DFT results

[DFT-r2SCAN] Al4In4PAs7 [R3m], neutral vacancy on the In sublattice (VIn) (site 1 of 4), 48-atom supercell, referenced to the pure elements: formation enthalpy = 3.63 eV